First-principles data

[r2SCAN with a full core hole] a-InGaZnO (In:Ga:Zn = 1:3:6), O atom (neighbours Zn at 1.86 Å (which has 4 O), Zn at 1.90 Å (5 O), Zn at 1.92 Å (4 O)), defect-free, melt-quenched sample 1, broadened by 1 eV, energy scale aligned to the experimental peak of ZnO (remark: not checked against measurements; a learned potential made the glass): O K-edge XANES peak height (absolute cross section, peak 1 of 3) = 0.92 Mb, O K-edge XAS peak cross-section (peak 2 of 3) = 0.90 Mb, O K-edge absorption cross section at the 3rd of 3 peaks = 0.49 Mb
[PBEsol on r2SCAN geometries] Ir substituting for Ti in amorphous Ti42C17N41, unweighted average over sites (remark: not checked against measurements; a learned potential made the glass; sites were chosen for an easy hop of the host's atom): barrier to jump into a neighbouring Ti vacancy = 1.11 eV
[r2SCAN+rVV10//rev-vdW-DF2] RhH(PF3)2 on Rh(111) (remark: the same calculation in rev-vdW-DF2 missed its lab check; a bond is so stretched that an adsorbate may be little more than its pieces; a ligand is bound by another atom than usual; the slab's lower magnetic state isn't used): ΔEf [Rh(s), HF(g), PH3(g), H2(g) reference] = -6.25 eV
[a collision-limit estimate on CCSD(T)//PBE0-D3(BJ)] gas-phase reaction Pt(CO)4 → Pt(CO)3 + CO (remark: not checked against measurements; at the collision or kT/h limit): log10 k∞ (s⁻¹), upper bound, 200 °C = 13.0, log10 k∞ (s⁻¹), upper bound, 300 °C = 13.1, log10 k∞ (s⁻¹), upper bound, 400 °C = 13.1
[HSE06 on r2SCAN geometries] a-InGaZnO4 model prepared by cooling at 270 K/ps, O atom (bonded to 2 In and 1 Ga; 3.28 Å from the defect) at an O vacancy holding one H (charge -1; as H on metal; the missing O was bonded to 2 In and 1 Ga; nearest metals Zn at 1.7 Å, In at 2.0 Å, In at 2.5 Å, Zn at 3.0 Å and Ga at 3.5 Å) (remark: such values missed their lab check; a learned potential made the glass; it may ionize in a larger cell; metals trap two of the electrons, and in HSE06 such forms are almost never as stable as charge +1): ¹⁷O quadrupole coupling C_Q (eQV_zz/h) = 5.94 MHz
[PBE0-D3(BJ)] gaseous AlMe3(py), py: pyridine: molecular dipole = 6.65 D, energy of the highest occupied molecular orbital = -6.53 eV, theoretical E_gap (HOMO-LUMO) = 4.51 eV, ZPVE = 519.4 kJ mol⁻¹, standard molar entropy at 298 K = 470 J/(mol K), harmonic wavenumber of the strongest infrared band = 728 cm⁻¹
[DLPNO-CCSD(T)/CBS//B3LYP-D4 plus ωB97M-V/SMD solvation] Si–C scission (cluster: Si(CH3)2(OH)-CH3, model for: low-k OSG, etchant: aq. HF2⁻), 3 further explicit waters, etchant at 1 mol/L, an alternative to the lowest path found, dissociative path (remark: this method missed its lab check; rough, as a constrained structure stands in for a saddle): ΔG‡ at 25 °C (maximum rise in G from the reactants or any prior minimum) = 189.5 kJ mol⁻¹
[r2SCAN+rVV10] Sb_Sn in free-standing puckered monolayer SnSe (remark: not checked against measurements): E_f (q = 0) vs. solid Sb and α-Sn = 1.33 eV
[PBE0-D3(BJ)//ωB97X-D3(BJ)] gas-phase dissociative electron attachment e⁻ + GaMe2(NH2) → GaMe2 + NH2⁻ (remark: not checked against measurements): reaction threshold energy from thermochemistry at 0 K = 3.31 eV
[ωB97M-V//r2SCAN+rVV10] dried amorphous SiO2, with strained, exposed Si and 1.4 free OH per nm², reaction SnCl4 → SnCl3* + Cl* (opening one of the surface's Si-O bonds), 1.45 nm² cell (remark: r2SCAN+rVV10 missed its lab check on barriers; an unconfirmed saddle; one patch of a glass that a learned potential made; the slab has a lower form): Ea from the adsorbed state = 0.60 eV, ΔE‡ relative to the separated reactants = -0.30 eV
[RPBE] a Ge dangling bond (backed by two Si and one Ge) near the interface of SiO2 on relaxed Si0.25Ge0.75(001), 0.9 Å into the Si0.25Ge0.75 from interface 1, total charge 0, reaction: Ge-H → bare Ge + H in a nearby bond (remark: one path at one site in one model; the same calculation in HSE06 missed its lab check): Ea (forward) = 1.88 eV
[r2SCAN+rVV10] Al_5/Si(100)-p(2×2), clean, asymmetric dimers, lowest-energy geometry found, no chemical reaction with the support (remark: this method missed its lab check; the flat form isn't level): island binding energy per atom with respect to well-separated adatoms (> 0 if bound) = 0.61 eV, detachment energy of one atom to an isolated adatom = 1.23 eV, formation energy per metal atom (reference: bulk metal) = -0.15 eV, cohesive energy per atom of the adsorbed cluster, including its bonding to the surface, vs. free atoms (positive = bound) = 3.89 eV, reaction energy for dissociation into adsorbed fragments of 3 and 2 atoms = -0.14 eV
[LAK + defect scattering theory] zirconium silicide (ZrSi2) (Cmcm, orthorhombic), H at an interstitial site (H_i) (remark: not checked against measurements): Δρ0,avg/c in the dilute limit = 4.85 μΩ cm per at.%
[ωB97X-D3(BJ)] activated complex in the gas-phase reaction between MoF6 and cyclic CH2SiH2CH2SiH2 yielding Mo(CH2SiH2CH2SiH2F)F5, singlet path; second reactant: a molecular model of a carbosilane ring of two Si; surface modeled: a low-k organosilicate: imaginary-mode wavenumber (magnitude) = 242 cm⁻¹, sum of Hirshfeld charges on the atoms of the first reactant = -0.13 e
[LDA on PBEsol geometries] nickel silicide (NiSi) (Pnma, orthorhombic), random distribution of P on the Si sublattice, 12.0 defects per 100 lattice sites, i.e. 24% of the Si sublattice: g(EF), electronic density of states per atom at the Fermi level = 0.37 states/(eV atom)
[r2SCAN+rVV10] dimerized Si0.5Ge0.5(100)-2×1 with one H adsorbed at each end of every dimer, reaction Si-H* + Zr(NMe2)4 → Si-Zr(NMe2)3* + HNMe2 (ligand exchange on a hydrogen-ended surface), cell cross-section 1.22 nm² parallel to the surface (remark: one random arrangement of the alloy): ZPE shift of the forward reaction barrier, from the adsorbed state = -0.03 eV, ΔE_ZPE of the TS with respect to the separated reactants = -0.02 eV, ΔZPE_ads before reaction = 0.02 eV, ΔE_ZPE of the overall reaction, from separated reactants to separated products = 0.11 eV
[optB88-vdW//rev-vdW-DF2] adlayer of atomic Sc on Sc/Si-terminated ScSi(010) (axes c < a < b), 1.16 nm² of surface per periodic cell (remark: not checked against measurements; the program warned about an electronic state): E_form per adsorbate (mean, 10.3 nm⁻², μ_Sc = bulk Sc) = 0.23 eV
[r2SCAN] amorphous ternary oxide containing gallium and zinc in a mole ratio of 1 to 5, O atom (bonded to 4 Zn; 2.42 Å from the defect) at an O vacancy (charge +2; the missing O was bonded to 4 Zn; nearest metals Zn at 1.9 Å, Zn at 2.4 Å, Zn at 2.7 Å, Zn at 2.8 Å and Ga at 3.1 Å) (remark: not checked against measurements; a learned potential made the glass; includes a lasting rearrangement of the glass; without the cell's charged background, about 0.2 eV higher per unit of positive charge; with the core hole its sign may differ): O 1s binding energy shift in the initial-state approximation, relative to the O mean in the pristine film = 0.82 eV, initial-state contribution to the O 1s binding energy shift, referenced to the same atom with no defect present = 0.74 eV
[ωB97M-V//r2SCAN+rVV10] α-AlF3(01-12) at its sixfold-coordinated site, ligand transfer F* + Si(CH3)4 → CH3* + SiF(CH3)3, which hands CH3 to a top Al atom (originally bonded to 6 F), simulation cell with a 1.92 nm² cross-section parallel to the surface (remark: r2SCAN+rVV10 missed its lab check on barriers; a lower path may exist): intrinsic activation energy (relative to the adsorbed reactant) = 2.32 eV, saddle-point energy relative to the separated reactants = 1.43 eV, Ea,rev (from the adsorbed products) = 1.30 eV
[transition-state theory on optB88-vdW//r2SCAN+rVV10] amorphous TiO2 with 4.1 OH/nm², reaction O-H* + HfCl4 → O-HfCl3* + HCl at a full inhibitor layer of acetylacetone (enol) (bound by Hacac + OH* → C5H7O2* + H2O; 2.0 per nm²), less one molecule per cell,, in-plane cell area 1.46 nm², pressure of the gas 10 Pa (remark: not checked against measurements; one patch of a glass that a learned potential made; with estimated vibrations): activation energy for reaction out of the adsorbed state from the Arrhenius equation at 250 °C = 0.76 eV, common logarithm of the forward reaction rate coefficient (per second, from the adsorbed state) at 250 °C = 5.8, log10(k_−1/s⁻¹) for the reverse step at 250 °C = 6.9, Ea for desorption of the gaseous product (Arrhenius, 250 °C) = 0.41 eV, log10[k_des(product) (s⁻¹)] at 250 °C = 11.9, decadic logarithm of the reaction probability per incident molecule at 250 °C = 0.0
[r2SCAN+rVV10] a free-standing (110) film of 6 cation layers cut from tetragonal (P42/nmc) Hf0.5Zr0.5O2, indexed on a 3.6 × 3.6 × 5.2 Å cell, Hf and Zr in alternate planes, with 1 × (O replaced by 2 Cl) on each face per 26 Å² cell (remark: not checked against measurements; the film left that phase as it relaxed, and what it became depends on the search; the k-mesh can miss a band edge): ionization energy averaged over both surfaces = 7.70 eV, χ (mean of both faces) = 4.38 eV, theoretical VBM–CBM gap (counting any surface states) = 3.32 eV
[r2SCAN-D4//ωB97X-D3(BJ)] the gas-phase dissociation LaOBr → LaO + Br (remark: not checked against measurements): bond dissociation energy at 0 K = 4.41 eV
[rev-vdW-DF2] adsorbed CH3N(C)CH2C on Al/Co-terminated CoAl(110) (remark: this method missed its lab check): formation energy taking CH4(g), NH3(g) and H2(g) as reference states = 3.82 eV
[HSE06] polar orthorhombic HfO2 (Pca21, orthorhombic), H at an interstitial site paired with H at an interstitial site (H_i–H_i), lowest-energy configuration for each charge state (remark: not checked against measurements): (0/2-) transition level above the valence band = 4.09 eV, pressure coefficient of the energy separation from the VBM up to the (0/-2) level = 4 meV/GPa, pressure coefficient of the depth of the (0/-2) charge transition level below the conduction band edge = 5 meV/GPa
[r2SCAN] Ir (Fm-3m), Al-N pair (Al on Ir's site and interstitial N), 108-site supercell, 3.24 Å apart, sharing 2 host neighbours, N beside 4 Ir (remark: not checked against measurements; the interaction reaches far, so further shells and periodic images may matter): binding energy of the complex (positive if association is favoured) = -0.009 eV
[HSE06 on r2SCAN+rVV10 geometries] a free-standing (101) film of 8 cation layers cut from polar orthorhombic (Pca21) ZrO2, polar axis c, at -1.5% biaxial strain, with 1 × (OH⁻ added on the positive face and H⁺ added on the negative face) per 36 Å² cell (remark: not checked against measurements; sensitive to the arrangement of H; the k-mesh can miss a band edge): Eea relative to the bulk conduction-band edge (positively polarised face) = 1.45 eV, EA (bulk band edge, negative polar face) = 1.43 eV
[binary-encounter-Bethe (BEB) theory on Hartree-Fock orbitals with an ωB97M-V threshold] gaseous H2O, name: water (remark: not checked against measurements): total electron-impact ionization cross section at 15 eV = 0.119 Å², total electron-impact ionization cross section at 20 eV = 0.503 Å², total electron-impact ionization cross section at 30 eV = 1.27 Å², total electron-impact ionization cross section at 50 eV = 2.01 Å², total electron-impact ionization cross section at 70 eV = 2.28 Å², total electron-impact ionization cross section at 100 eV = 2.36 Å²
[ωB97M-V//ωB97X-D3(BJ)] gaseous Fe(OH)(Me-amd), name: (N,N'-dimethylacetamidinato)(hydroxo)iron (remark: not checked against measurements): vertical ionisation energy (VIE) = 7.39 eV, adiabatic ionization potential = 7.24 eV, adiabatic electron affinity (rearranged anion) = 0.23 eV, vertical photodetachment energy of the anion in its rearranged form = 1.00 eV
[LAK on r2SCAN geometries] a-InGaZnO (In:Ga:Zn = 1:3:2), O atom (bonded to 1 Ga and 3 Zn at 1.82 to 2.02 Å), defect-free, melt-quenched sample 2 (remark: such values missed their lab check; a learned potential made the glass): ¹⁷O quadrupole coupling C_Q (eQV_zz/h) = -2.75 MHz
[RPBE//rev-vdW-DF2] the reaction SiH4* → SiH3* + H* on Mo/Si-terminated tetragonal MoSi2(110): activation barrier relative to the adsorbed reactant = 0.03 eV, apparent activation energy relative to the gas-phase reactant = -0.59 eV
[PBE0-D3(BJ)] gaseous SnCp2: molecular dipole = 0.32 D, energy of the highest occupied molecular orbital = -6.20 eV, theoretical E_gap (HOMO-LUMO) = 5.34 eV, ZPVE = 435.4 kJ mol⁻¹, standard molar entropy at 298 K = 418 J/(mol K), harmonic wavenumber of the strongest infrared band = 797 cm⁻¹
[PBE0-D3(BJ)] gaseous WCl5(py), py: pyridine: molecular dipole = 7.51 D, energy of the highest occupied molecular orbital = -6.45 eV, theoretical E_gap (HOMO-LUMO) = 2.42 eV, ZPVE = 258.6 kJ mol⁻¹, standard molar entropy at 298 K = 516 J/(mol K), harmonic wavenumber of the strongest infrared band = 371 cm⁻¹